Calculated properties

Ca2CoOsO6 (I4/m) was studied in HSE06 hybrid DFT (remark: doubtful), where its largest atomic spin magnetic moment equals 1.976 μB.
Within HSE06 hybrid DFT, BaFeRhO6 (P312) (at p = 1.5 GPa) (remark: doubtful) is found to have a largest atomic spin magnetic moment of 2.712 μB.
BaCaMnO4 (I4mm) (uniaxial strain ∥ [001]: +1%) was studied in r2SCAN meta-GGA, where its largest atomic spin magnetic moment equals 2.562 μB.
Within HSE06+D3, C4H12Br4FeAs (F-43m) (applied [001]–[110] shear of +3%) is found to have a largest atomic spin magnetic moment of 3.949 μB, a strain energy of 0.171 meV atom⁻¹ and a shear component of the stress tensor of 0.111 GPa.
Within r2SCAN meta-GGA, PbMn2F6 (P-31m) (in the ferromagnetic phase) is found to have a largest atomic spin magnetic moment of 4.608 μB.
Within HISS, Cu2Cr3TaS8 (R-3m) (↑↑ spin arrangement) is found to have a largest atomic spin magnetic moment of 2.801 μB.
MnPdSeS3 (Cm) (uniaxial strain ∥ [010]: -0.8%) was studied in DFT-LDA, where its largest atomic spin magnetic moment equals 2.636 μB.
triuranium octoxide (Cmmm) was studied in WC, where its largest atomic spin magnetic moment equals 0.679 μB.
Within HSE06 hybrid DFT, Cr2OTeBr2 (Pmmn) (at p = 1 GPa) is found to have a largest atomic spin magnetic moment of 3.241 μB.
Within rev-vdW-DF2, MnRh3Ga2 (P-3m1) (moments alternating up-down-up-down) is found to have a largest atomic spin magnetic moment of 3.578 μB.
BaOsF6 (R-3) was studied in r²SCAN-L, where its largest atomic spin magnetic moment equals 1.568 μB.
K2NaUBr6 (Fm-3m) was studied in r2SCAN meta-GGA, where its largest atomic spin magnetic moment equals 2.913 μB.
Within DFT (PBE), W6Mn11C5 (C2/m) is found to have a largest atomic spin magnetic moment of 1.590 μB.
Within HSE06 hybrid DFT, La3FeGaS7 (P63) (spins ferromagnetic) (remark: doubtful: a missing or small moment may come from starting with too little spin, or none) is found to have a largest atomic spin magnetic moment of 0.000 μB.
CrGeO3 (Pmma) (AFM, alternating (100) planes) was studied in MS-PBEl, where its largest atomic spin magnetic moment equals 3.598 μB.
Within r²SCANh, Gd3SbO7 (Cmcm) is found to have a largest atomic spin magnetic moment of 6.776 μB.